First-principles data

Crystal, Symmetry, System, Theory, Remark, Result
WReO6, P4/mmm, -, DFT-r2SCAN, doubtful, density of states N(E) averaged over approximately E_F ± 0.4 eV 0.174 states/eV per atom
trigonal SnSi5Ge6, "P31m, no. 157", "point defect P_Ge (site 3 of 3), on 1 of 18 sublattice sites", DFT-PBE, doubtful, substitution energy E_sub 0.22 eV